When indium incorporated on the germanium sublattice (In$_{Ge}$) in GeAs$_{2}$Te$_{4}$ (R-3m, #166) (sublattice concentration 1/4) is calculated with rVV10, the substitution energy is -0.27 eV.

We ran r²SCAN+rVV10 on Fe substituting for Rh in Rh2CuGe (Fm-3m) (1 in 16) and found that its substitution energy is 1.25 eV.

We ran PBEsol on antimony incorporated on the selenium sublattice (Sb$_{Se}$) (site 2 of 5) in ordered CdS$_{0.375}$Se$_{0.625}$ (P3m1, #156) (sublattice concentration 1/15) and found that its substitution energy is 2.25 eV.

We ran AM05 on arsenic incorporated on the silicon sublattice (As$_{Si}$) (next to 3 Ru, 4 Sc and 2 Ti) in Ru$_{3}$TiSc$_{2}$Si$_{3}$ (Cm, #8) (sublattice concentration 1/9) (remark: doubtful: it includes the strain energy of another functional's geometry) and found that its substitution energy is -0.25 eV.

We ran LDA on mercury incorporated on the indium sublattice (Hg$_{In}$) (site 2 of 4) in In$_{7}$AsSb$_{6}$ (I-4m2, #119) (sublattice concentration 1/14) (remark: doubtful: it includes the strain energy of another functional's geometry) and found that its substitution energy is 0.66 eV.

When Te substituting for Se (site 2 of 4) in 4Hc-TaSe2 (P63mc) (1 in 24) is calculated with PET-OMAD-S (machine-learned potential) (remark: doubtful: it includes the strain energy of another functional's geometry), the substitution energy is 0.75 eV.

We ran PBEsol on Pb substituting for Ca in CaYS2 (R-3m) (1 in 7) and found that its substitution energy is 4.03 eV.

We ran PBEsol on fluorine incorporated on the oxygen sublattice (F$_{O}$) (5-fold site) in NbCrSr$_{2}$O$_{6}$ (C2/m, #12) (sublattice concentration 1/18) (remark: not the ground state) and found that its substitution energy is 0.22 eV.

When germanium incorporated on the carbon sublattice (Ge$_{C}$) in AcCN$_{2}$F (P2$_{1}$/m, #11) (sublattice concentration 1/6) is calculated with PBEsol, the substitution energy is 3.13 eV.

We ran HSE06 on bromine incorporated on the tellurium sublattice (Br$_{Te}$) (site 2 of 2) in ZnCd$_{5}$S$_{4}$Te$_{2}$ (P3m1, #156) (sublattice concentration 1/8) (remark: doubtful: it includes the strain energy of another functional's geometry) and found that its substitution energy is 0.32 eV.

When Ti substituting for W in NbWIr6 (P-6m2) (1 in 6) is calculated with r2SCAN, the substitution energy is -1.83 eV.

When carbon incorporated on the nitrogen sublattice (C$_{N}$) (site 3 of 8) in ordered Ga$_{0.25}$Al$_{0.75}$BN$_{2}$ (Cm, #8) (sublattice concentration 1/16) is calculated with PBEsol, the substitution energy is 4.58 eV.

We ran r2SCAN on platinum incorporated on the nickel sublattice (Pt$_{Ni}$) in AlNiRh$_{2}$ (Fm-3m, #225) (sublattice concentration 1/8) and found that its substitution energy is 0.63 eV.

We ran r2SCAN on silicon incorporated on the gallium sublattice (Si$_{Ga}$) (3-fold site) in SnGa$_{5}$Ba$_{5}$ (P-6m2, #187) (sublattice concentration 1/20) and found that its substitution energy is 0.30 eV.

We ran PBEsol on zinc incorporated on the aluminum sublattice (Zn$_{Al}$) in AlAgGeO$_{4}$ (I-4, #82) (sublattice concentration 1/5) and found that its substitution energy is 5.32 eV.

We ran optB88-vdW on a Bi substitutional on Al (site 1 of 2) in rhombohedral aluminium carbide (1 out of 28) (remark: doubtful: it includes the strain energy of another functional's geometry) and found that its substitution energy is 7.27 eV.